surface reaction O2(ads) → 2 O(ads) on O-precovered tetragonal MoSi2(112) (Si termination, 12.1 O/nm²), lateral cell area: 1.24 nm² by optB88-vdW//rev-vdW-DF2 (remark: the same calculation in rev-vdW-DF2 missed its lab check on clean surfaces' barriers; the surface itself rearranges; the layer rearranges into a higher form than its reference, and a lower one may exist; the layer has a lower arrangement that the search missed; may include a further rebuilding of the surface; the path may rise further; only an estimate, as no saddle converged) => reverse activation barrier from the separately adsorbed products 3.97 eV
loss of one H atom from adsorbed CCHCHCHC(C)CHC to the Ru(0001) surface, leaving CCHC(C)CHCHCC* and H*, at an oxygen precoverage of 3.9 atoms per nm², lateral cell area: 1.02 nm² by rev-vdW-DF2 (remark: this method missed its lab check on clean surfaces' barriers; the layer rearranges into a higher form than its reference, and a lower one may exist) => reverse activation barrier from the separately adsorbed products 0.69 eV
the reaction Si2H6* → 2 SiH3* on Mo(110) precovered with 7.1 F per nm², 1.12 nm² cell by rev-vdW-DF2 (remark: this method missed its lab check on clean surfaces' barriers; the layer rearranges into a higher form than its reference, and a lower one may exist; an adsorbed state may be short-lived; further bonds break past the saddle) => reverse activation barrier from the separately adsorbed products 1.08 eV
reaction CuCl* → Cu* + Cl* on Al-terminated θ-CuAl2(001) precovered with 6.8 CH3 per nm², lateral cell area: 1.46 nm² by RPBE//rev-vdW-DF2 (remark: the surface itself rearranges; the layer rearranges into a higher form than its reference, and a lower one may exist; an adsorbed atom has sunk below the surface; the saddle has no imaginary mode on a rigid slab) => reverse activation barrier from the separately adsorbed products 0.89 eV
splitting of an adsorbed O2 molecule into 2 O adatoms on O-precovered Ir(111), initial O coverage 9.7 nm⁻², lateral cell area: 1.03 nm² by rev-vdW-DF2 (remark: this method missed its lab check on clean surfaces' barriers; the barrier may be too high, as the path starts above the reactants' lowest state; the layer rearranges into a higher form than its reference, and a lower one may exist; the search may have missed a lower arrangement of the layer) => reverse activation barrier from the separately adsorbed products 1.50 eV, energy of the transition state less that on the clean surface, both relative to the gas 1.31 eV
reaction Ni(CH2CHCH2)(Cp)* → Ni(cyclo[CCHCHCHCH])(CH2CHCH2)* + H* on Al/Ni-terminated NiAl(110) precovered with 3.2 I per nm², lateral cell area: 0.94 nm² by optB88-vdW//rev-vdW-DF2 (remark: the same calculation in rev-vdW-DF2 missed its lab check on clean surfaces' barriers; the layer rearranges into a higher form than its reference, and a lower one may exist) => reverse activation barrier from the separately adsorbed products 1.33 eV
the reaction CH3CH2OH* → CH3CHOH* + H* on Rh(111) precovered with 9.9 CO per nm², 1.01 nm² cell by rev-vdW-DF2 (remark: this method missed its lab check on clean surfaces' barriers; includes a transfer of charge that depends on the cell, and is probably overstated; the barrier may be too high, as the path starts above the reactants' lowest state; the barrier may be too low, as DFT didn't follow the whole path) => reverse activation barrier from the separately adsorbed products 0.58 eV
dissociation step CHCHCHCC(a) → CHCHCH(a) + C2(a) on the Si-terminated CoSi2(111) slab with extra Si preadsorbed at an areal density of 16.1 nm⁻², lateral cell area: 1.12 nm² by RPBE//rev-vdW-DF2 (remark: the surface itself rearranges; the products may have a lower form, or attract) => reverse activation barrier from the separately adsorbed products 0.41 eV
TiSi2(111) surface reaction SiH2Cl2* → SiHCl2* + H* (C54 structure, Si-terminated slab, 8.8 at./nm² of preadsorbed Br), lateral cell area: 1.36 nm² by r2SCAN+rVV10//rev-vdW-DF2 (remark: the same calculation in rev-vdW-DF2 missed its lab check on clean surfaces' barriers; the surface itself rearranges; the layer rearranges into a higher form than its reference, and a lower one may exist; an adsorbed state may be short-lived; the layer has a lower arrangement that the search missed; counts from the reactant's rearranged layer; the top may be too high, as its layer is in a higher form than the reactant's; the search may have missed a lower arrangement of the layer; may include a further rebuilding of the surface; the layer is metastable) => reverse activation barrier from the separately adsorbed products 1.56 eV